Calculated properties

[DFT-PBEsol] InScO3 [Pm-3m], on the lattice of InAlO3: density of states within about 0.2 eV of the Fermi energy = 0.324 states/eV per atom
[MACE-MPA-0 (machine-learned potential)] rhombohedral YScO3 [R-3c, no. 167], at 3 GPa: mean atomic volume = 13 Å³ per atom
[DFT-PBE] cubic PdAu7 [Fm-3m, no. 225]: mean atomic volume = 18 Å³ per atom
[DFT-HSE06] SnPtS2Te2, sheet (remark: doubtful): ionization energy = 4.7 eV
[DFT-PBEsol] orthorhombic SrHf7 [Pmm2, no. 25]: longest Hf–X distance (X = first-shell neighbor) = 3.356 Å
[DFT-PBE] CuTlO2 [R-3m], on the lattice of NaTlO2: calculated band gap = 0.0 eV
[DFT-PBE] CdZnTe2 [Pmm2]: harmonic mean of the directional hole effective masses = 0.154 m_e
[PBE+U] trigonal CrB2O4F [P32, no. 145]: mean atomic volume = 9 Å³ per atom
[MEAM (force field)] monoclinic PtNi3 [C2/m, no. 12], -0.5% uniaxial strain along [001]: elastic strain energy = 0.231 meV/atom, tension-positive uniaxial stress = -1.243 GPa
[DFT-PBEsol] tetragonal Sc2InAlN4 [P4/mmm, no. 123]: lowest optical phonon frequency at Γ (imaginary shown as negative) = -59.58 cm⁻¹
[SevenNet-l3i5 (machine-learned potential)] Sc2SnSiO7 [Cm]: compression modulus = 118 GPa
[vdW-DF-C09] cubic BaTiO3: calculated smallest direct gap = 1.906 eV; vs measured: band gap 3.41 eV (thermal gap from high-temperature equilibrium conductivity (above 600 C), conductivity minimum vs PO2)
[DFT-PBEsol] wurtzite ZnSe [P63mc], +2% biaxial strain in the (0001) plane: calculated band gap = 1.0 eV; vs measured: unstrained ZnSe (wurtzite, P63mc): band gap 2.8 eV
[HSE06@PBE] cubic SrSnO3 [Pm-3m, no. 221], -2% uniaxial strain along [001]: calculated band gap = 2.9 eV; vs measured: unstrained SrSnO3 (orthorhombic, Pnma): optical gap 3.88 eV (powder, UV-Vis reflectance)
[MS2] monoclinic Pb2SeTe [Pm, no. 6], +3% biaxial strain in the (010) plane (remark: doubtful): elastic strain energy = 12.57 meV/atom
[DFT-r2SCAN] WRuO4 [Cmmm], -3% biaxial strain in the (010) plane, other dimensions held: calculated band gap = 0.0 eV